Simulation summary

Crystal; Symmetry; System; Method; Remark; Result
TiCoNiZn; I-4m2; Ir substituting for Co, 1 in 8; r2SCAN; -; "lattice constant a 3.897 Å; lattice constant c 6.434 Å; mean distance from the doped site to its 12 nearest neighbours 2.642 Å; change in volume per atom 1.403 %"
TaPt2; I4/mmm; (110) facet, 9.5 Å thick film; AM05; -; density of states within about 0.2 eV of the Fermi level 0.554 states/eV per atom
TaRu2In; P4/mmm; (110) facet, 6.7 Å thick film; HSE06; -; work function 4.75 eV
Ca5Au2; P-1; strontium dopant on a calcium site (SrCa) (3-fold site), substitution level 1/20; r²SCAN+SOC; -; density of states within about 0.4 eV of the Fermi level 0.764 states/eV per atom
RbICl; P-1; (100) facet, 18.3 Å thick film; PBEsol; -; surface energy 0.16 J/m²
PbB2O3F2; P31m; free-standing 2D crystal, 1-layer-thick film; r²SCAN+rVV10; -; cleavage energy 1.80 J/m²
Ti4Nb4Rh; I4/mmm; vanadium dopant on a niobium site, substitution level 1/12; r²SCAN+SOC; doubtful: it includes the strain energy of another functional's geometry; substitution energy 0.11 eV
PbSnRu2O6; R3; vanadium dopant on a ruthenium site (site 1 of 2), substitution level 1/6; PBEsol; -; "density of states within about 0.4 eV of the Fermi level 0.594 states/eV per atom; spin polarisation near the Fermi level -6.75 %; net spin moment of the cell 1.055 μB; largest spin moment on one atom 0.390 μB"